With PET-OMAD-S (machine-learned potential), we obtain for a neutral Te vacancy (V_Te) in rhombohedral MgPbSeTe (R3m, No. 160) (supercell size: 28 atoms, reference: pure elements) a formation energy E_f of 1.78 eV.
Calculations on a nanosheet of Pb₃GeI₈ with DFT-PBE yield an electron affinity (EA) of 3.93 eV.
Calculations on K4Na2Al2As3P (P1) with DFT-HSE06 yield a calculated largest gap near E_F of 1.850 eV and a calculated occupied-unoccupied gap of 1.850 eV.
With SevenNet-0 (machine-learned potential), we obtain for rosiaite (PbSb₂O₆) an incompressibility of 87 GPa.
Calculations on orthorhombic CoFeB₂ (Pmn2₁, No. 31) with DFT-PBEsol yield a lattice parameter a of 2.983 Å, a unit cell dimension b of 5.218 Å and a c lattice constant of 3.920 Å.
Calculations on tetragonal ordered Hf₀.₅Zr₀.₅N (P4/mmm, No. 123) with PET-OMat-S (machine-learned potential) yield a mixing energy relative to HfN and ZrN in the Fm3̄m structure of 1.442 meV per atom.
Calculations on rhombohedral CsKH₆SnO₆ (R3, No. 146) with DFT-PBE yield a volume per atom of 12.3 Å³/atom.
Calculations on a neutral N vacancy (V_N) (next to 5 Sc and 1 Y) in monoclinic Sc₅YN₆ (C2/m, No. 12) (supercell size: 36 atoms, reference: pure elements) with DFT-r2SCAN yield a formation energy E_f of 3.88 eV.
Calculations on a sheet of HfSSe (P2/m) (4 layers) with PBE+D3(BJ) yield an electron affinity (EA) of 5.27 eV.
Calculations on trigonal NiRu₂ (P3̄m1, No. 164) with DFT-PBEsol yield a lattice parameter a of 2.629 Å and a c lattice constant of 6.299 Å.
Calculations on triclinic Ti₂ZrHfS₈ (P1, No. 1) with DFT-HSE06 yield a calculated bandgap of 1.36 eV.
Calculations on the (010) face of orthorhombic Al₂CuCo (Pmn2₁, No. 31) (9.4 Å slab) with DFT-PBEsol yield an electron work function of 4.37 eV.